Calculated properties

crystal & space group & case & method & remark & result \\
\hline
Mo$_{2}$RuNiSi$_{2}$ & R3m, rhombohedral & neutral silicon vacancy (10-fold site), pure-element reservoirs, 24-atom supercell & r2SCAN & - & defect formation energy 2.69 eV \\
Nb$_{2}$Cr$_{3}$Al & R-3m, rhombohedral & neutral niobium vacancy, pure-element reservoirs, 24-atom supercell & r2SCAN+rVV10 & - & defect formation energy 5.15 eV \\
Ta4B3Sn & P63/mmc & neutral Sn-on-Ta antisite (6-fold site), 48-atom cell, from the pure elements & PET-OMat-S (machine-learned potential) & - & defect formation energy 6.10 eV \\
α-cristobalite GeO2 & P41212 & Fe substituting for Ge, 1 in 8 & r2SCAN & - & lattice constant a 4.984 Å; lattice constant c 7.171 Å; mean distance from the doped site to its 4 nearest neighbours 1.771 Å; change in volume per atom 0.603 % \\
Ga$_{7}$AlAs$_{2}$Sb$_{6}$ & Cm, monoclinic & neutral gallium vacancy (site 4 of 5), supercell of 32 atoms & r2SCAN & - & mean outward shift of the defect site's first shell of neighbours -0.238 Å; largest shift of a host atom 0.261 Å \\
ScTa2Ru & Immm & - & HSE06 & - & density of states within about 0.2 eV of the Fermi level 0.577 states/eV per atom; mean Fermi velocity 4.587 10⁵ m/s \\
Mg$_{3}$Cd$_{3}$S$_{2}$Se$_{4}$ & P3m1, trigonal & mercury atom occupying a cadmium lattice site (next to 3 S and 1 Se), 1 of 12 replaced & PBEsol & - & substitution energy 0.88 eV \\
Ti$_{3}$Cu$_{4}$Al$_{2}$ & P-3m1, trigonal & (11-20) surface, 4.2 Å slab & HSE06 & - & net moment 0.48 μB/atom \\
Ta$_{2}$Se & P4/nmm, tetragonal & - & mBEEF & - & density of states within about 0.4 eV of the Fermi level 0.545 states/eV per atom \\
Cu8In & I4/mmm & (100) surface, 15.5 Å film & HSE06 & doubtful: it includes the strain energy of another functional's geometry & surface energy 1.40 J/m2 \\
GaVO$_{4}$ & C2/m, monoclinic & (001) surface, 18.6 Å slab & HSE06 & - & surface energy 0.27 J/m2 \\
BeGePAs & Cc, monoclinic & antimony atom occupying a phosphorus lattice site, 1 of 8 replaced & r2SCAN & - & lattice constant a 7.545 Å; lattice constant b 7.556 Å; lattice constant c 6.543 Å; mean distance from the doped site to its 4 nearest neighbours 2.467 Å; change in volume per atom 2.534 % \\
RhAl$_{3}$S$_{6}$ & R-3, rhombohedral & (11-20) surface, 6.0 Å slab & HSE06 & - & mean distance to the nearest neighbour 2.266 Å; distance between the film's outermost nuclei 5.495 Å; shortest distance between two atoms 2.191 Å \\
HfVS$_{2}$Se$_{2}$ & C2/m, monoclinic & - & rVV10 & - & bulk modulus 40 GPa \\
La$_{3}$Cu & Imm2, orthorhombic & (100) surface, 9.0 Å slab & r2SCAN & - & work function 2.85 eV \\
MgPtCuIn & F-43m, cubic & - & MS-B86bl & - & density of states within about 0.4 eV of the Fermi level 0.309 states/eV per atom \\
CaMg2Hg3O6 & C2/m & - & MACE-MPA-0+D3(BJ) (machine-learned potential) & - & transverse speed of sound in a polycrystal 1.903 km/s; elastic Debye temperature 260.7 K \\
BaAg$_{4}$Zn$_{4}$ & I4/m, tetragonal & (101) surface, 8.1 Å slab & r2SCAN+SOC & doubtful: it includes the strain energy of another functional's geometry & surface energy 0.85 J/m2 \\
Ni$_{2}$InSn$_{2}$ & Pmmn, orthorhombic & - & r2SCAN & - & calculated band gap 0.00 eV \\
RuIr3Co2 & P-1 & - & r2SCAN & not the ground state & density of states within about 0.4 eV of the Fermi level 1.093 states/eV per atom; spin polarisation near the Fermi level -15.08 %; largest spin moment on one atom 2.010 μB \\
GaAlS3 & Cmc21 & sheet, 2 layers & HSEsol & - & electron affinity 3.58 eV \\
TaO2 & P21/c & (001) surface, 7.6 Å film & r2SCAN+rVV10 & - & density of states within about 0.2 eV of the Fermi level 0.333 states/eV per atom \\
Fe$_{3}$CoNi$_{2}$Ge$_{3}$ & Amm2, orthorhombic & - & SevenNet-l3i5 (machine-learned potential) & - & energy of formation -0.19 eV/atom \\
BaMgBiH & P4/nmm & (101) surface, 8.4 Å film & PBEsol & - & calculated band gap 0.96 eV \\
Sr$_{2}$AlNbO$_{6}$ & Fm-3m, cubic & tantalum atom occupying a strontium lattice site, 1 of 8 replaced & PBEsol & - & calculated widest gap near the Fermi level 1.986 eV; calculated gap between filled and empty levels 0.459 eV \\
ZnVO$_{3}$ & P-1, triclinic & - & PET-OMat-S (machine-learned potential) & without LO-TO splitting & top optical phonon 841 cm-1 \\
Sr$_{2}$Rh$_{4}$AgSb$_{3}$ & P-4m2, tetragonal & palladium atom occupying a rhodium lattice site (site 1 of 3), 1 of 16 replaced & optB88-vdW & doubtful: it includes the strain energy of another functional's geometry & substitution energy -0.25 eV \\
TaNbCN & P3m1, trigonal & (11-20) surface, 7.4 Å slab & MACE-MPA-0 (machine-learned potential) & - & surface energy 2.39 J/m2 \\
Zr$_{3}$In & P6$_{3}$/mmc, hexagonal & (0001) surface, 10.3 Å slab & r2SCAN+D3(BJ)-ATM & - & surface energy 1.84 J/m2 \\
Tl4InBr5 & I4/m & (100) surface, 15.5 Å film & PBEsol & - & electron affinity 3.31 eV \\
Ga$_{7}$P$_{2}$As$_{3}$Sb$_{2}$ & P1, triclinic & cadmium atom occupying a gallium lattice site (site 7 of 7), 1 of 14 replaced & HSE06 & doubtful: it includes the strain energy of another functional's geometry & substitution energy 0.96 eV \\
Al$_{2}$Se$_{3}$ & P3m1, trigonal & sheet, 1 layer thick & r2SCAN+D3(BJ) & - & energy of formation -0.92 eV/atom \\